DFT results

Ta8Nb3 in C2/m, (110) surface, 13.3 Å film by GAM → work function 3.98 eV
Zr2Ti2BiSb (100) surface in I4mm, 4.0 Å slab by GGA-PBEsol → work function 3.72 eV
Ba4PdAu in C2/c, (001) surface, 6.4 Å film by GGA-PBEsol → work function 2.40 eV
Au2Cu3In (10-10) surface in P-62m, 4.2 Å slab by r²SCAN+SOC → work function 4.71 eV
rock-salt ScSe in Fm-3m, (110) surface, 21.0 Å film by GGA-PBEsol → work function 3.21 eV
Ca2YGa6, (10-10)-oriented film, t_film ≈ 13 Å, surface ∥ parent {11-20}_hex, Sr replacing the outermost Ca by LDA → work function 3.82 eV
Sc4RhPt2Zn (10-10) surface in R-3m, 4.0 Å slab by HSE → work function 3.05 eV
LuCu2Si2 (100) surface in I4/mmm, 7.7 Å slab by PBEsol+D3 → work function 4.35 eV